Calculated properties

formula  space group  case  theory  remark  result
an adlayer of NH2 on Mo/Si-terminated tetragonal MoSi2(110)  -  1.25 nm² cell  rev-vdW-DF2  -  work function (7.2 per nm²) 2.73 eV; mean Bader charge per adsorbate (7.2 per nm²) -0.70 e; work function (8.8 per nm²) 2.79 eV; mean Bader charge per adsorbate (8.8 per nm²) -0.68 e
formation of MoO(H2O)N* from MoO(NH)(OH)* on the Mo/N-terminated (001) surface of β-Mo2N  -  -  harmonic transition-state theory on rev-vdW-DF2  this method missed its lab check on barriers  log10 of the forward rate constant in s⁻¹ (200 °C) -2.8; log10 of the forward rate constant in s⁻¹ (300 °C) 0.1; log10 of the forward rate constant in s⁻¹ (400 °C) 2.1; log10 of the backward rate constant in s⁻¹ (300 °C) 7.9
zinc-blende InP  F-43m  Al on In's site next to a vacancy of In, in the lowest form on its migration path  GGA-PBEsol  the same calculation in r2SCAN missed its lab check  lowest principal value of the elastic dipole (positive if it expands the crystal) (charge -3, Fermi level at the valence band top) -16.1 eV; middle principal value of the elastic dipole (positive if it expands the crystal) (charge -3, Fermi level at the valence band top) -15.7 eV; highest principal value of the elastic dipole (positive if it expands the crystal) (charge -3, Fermi level at the valence band top) -14.6 eV
gaseous WO2H(OiPr)⁺  -  doublet, cation of: hydrido(isopropoxo)dioxotungsten  ωB97X-D3(BJ)  -  largest O-W-O angle 112 degrees
amorphous oxide with a metal composition of In:Ga:Zn = 2:1:1  -  In atom (bonded to 6 O; 2.92 Å from the defect) at interstitial H (charge -1; as a hydroxyl; nearest metals In at 2.5 Å, In at 2.7 Å, Zn at 2.8 Å, Zn at 2.8 Å and In at 2.9 Å)  LAK on r²SCAN geometries  such values missed their lab check, which had only other elements; a learned potential made the glass; the structure isn't a minimum in HSE06; metals trap two of the electrons, and in HSE06 such forms are almost never as stable as charge +1; includes a lasting rearrangement of the glass; the sign means little, as η is near 1  quadrupole coupling C_Q of ¹¹⁵In 89 MHz
N(CH3)2 transfer from Al(N(CH3)2)3Cl* to the Al/Rh-terminated RhAl(110) surface to give Al(N(CH3)2)2Cl* and N(CH3)2*  -  -  rev-vdW-DF2  the barrier may be too low, as DFT didn't follow the whole path  Al-N distance in the transition state (breaking bond) 2.55 Å; magnitude of the transition state's imaginary frequency (rigid slab) 51 cm-1; net Bader charge on the adsorbate in the transition state -0.95 e; zero-point correction to the forward barrier -0.06 eV
hexagonal La2O3  P-3m1  interstitial H, charge 0, spin 1/2, about D3d symmetry, nucleus: O with 6 La at 2.72 to 2.74 Å and 1 H at 3.05 Å, 3.05 Å from the atom with the most spin, mean of 2 alike  r²SCAN on HSE06 geometries  this charge is never the stable one; in a test radical the isotropic part was over 25% off the all-electron value  isotropic ¹⁷O hyperfine coupling a -1.89 MHz; axial ¹⁷O hyperfine coupling b (A∥ = a + 2b) -1.82 MHz
freestanding HfO2 membrane with (101) faces and 6 cation layers, derived from the tetragonal P42/nmc polymorph  -  indexed on a 3.6 × 3.6 × 5.2 Å cell, bare, doped with 2 N for O and 1 O vacancy per 45 Å² cell, dopants in the second cation layer  r²SCAN+rVV10  not checked against measurements; the doped film is only metastable; the k-mesh can miss a band edge  ionisation energy (face near the dopants) 6.02 eV; ionisation energy (far face) 7.02 eV; electron affinity (face near the dopants) 1.95 eV; electron affinity (far face) 2.95 eV; calculated band gap (counting any surface states) 4.1 eV
one Cs atom on free-standing graphene with a six-atom hole (one ring) whose 6 rim atoms each carry one H  -  -  HSE06+rVV10 on r²SCAN+rVV10 geometries  not checked against measurements  barrier to pass through the sheet from where it lands 3.50 eV
CH3N(CH3)CH2CH2NCH2 adsorbed on Ni/Si-terminated NiSi(111)  -  -  RPBE//rev-vdW-DF2  the same calculation in rev-vdW-DF2 missed its lab check on binding energies  harmonic free energy of adsorption at 10 Pa (200 °C) 0.65 eV; harmonic free energy of adsorption at 10 Pa (300 °C) 0.98 eV; harmonic free energy of adsorption at 10 Pa (400 °C) 1.31 eV
elementary step CCHCHCHC* → CCHCHCC* + H* on NiAl(110) (Al/Ni termination, O precoverage 8.5 nm⁻²)  -  0.94 nm² cell  r²SCAN+rVV10//rev-vdW-DF2  the same calculation in rev-vdW-DF2 missed its lab check on clean surfaces' barriers; the surface itself rearranges; the layer rearranges into a higher form than its reference, and a lower one may exist  energy of the transition state less that on the clean surface, both relative to the gas 1.19 eV
calcium- and niobium-codoped wurtzite GaN, with 4.17% and 2.08% of cation sites occupied, respectively  -  stress-free, one quasi-random Ga45Ca2NbN48 cell  r²SCAN+rVV10  not checked against measurements  lattice constant a 3.208 Å; lattice constant c 5.202 Å
CsCl-type HfRh  -  r2SCAN structure  LAK + Boltzmann transport with a constant mean free path  the same calculation in r2SCAN missed its lab check; the lattice has imaginary phonons at 295 K in one or more functionals  apparent carrier density from the size of the mean Hall coefficient at 295 K 8.61 ×10²² cm⁻³; Hall mobility at 295 K per nm of mean free path 1.16 cm²/(V s)
hydroxylated α-cristobalite SiO2(101) (single silanols, 4.9 OH/nm²)  -  N atom (in C7H10HfN; bonded to 2 C and Hf; accepting an H bond from O) of the adsorbed product of the step O-Hf(C5H5)(NMe2)2* → O-Hf(C5H5)(NMeCH2)* + HNMe2 (earlier: HfCp(NMe2)3 binds at O-H and loses NMe2 as HNMe2), coverage 0.61 per nm²  HSE06 ΔSCF on r²SCAN+rVV10 geometries  its lab check passed, but had no case like this; the product may have lower forms  core-level N 1s binding energy (from the vacuum level of the adsorbate-free surface, calibrated to one measured line) 402.78 eV
pair of neutral V and Te atoms in vacuum  -  lowest electronic state found, head-on collision, by centre-of-mass energy  scalar-relativistic PBE0  not checked against measurements  distance of closest approach (at 1 eV) 1.887 Å; distance of closest approach (at 3 eV) 1.811 Å; distance of closest approach (at 10 eV) 1.644 Å; distance of closest approach (at 30 eV) 1.417 Å; distance of closest approach (at 100 eV) 1.131 Å; distance of closest approach (at 300 eV) 0.863 Å
single F-for-O substitution in an amorphous oxide with cation composition In:Ga:Zn = 3:1:2  -  mean over sites, Fermi level at the conduction band minimum, against ½F2 and ½O2  HISS  a learned potential made the glass; not checked against measurements; some sites trap no further electrons; some of its traps are shallow in r2SCAN, and may ionise in a larger cell  formation energy (charge -1) 0.52 eV